Computed values

Calculations on InGaNAs (space group Pmc2$_1$, No. 26) with PET-OMat-S (machine-learned potential) yield an energy of formation of 0.0 eV/atom.

Calculations on a P$_{\mathrm{Se}}$ center (site 4 of 4) in HfZrSe$_4$ (space group P$\bar{3}$m1, No. 164) (1/24 substitution) with GGA-PBE (remark: doubtful: it includes the strain energy of another functional's geometry) yield a substitution energy of 1.9 eV.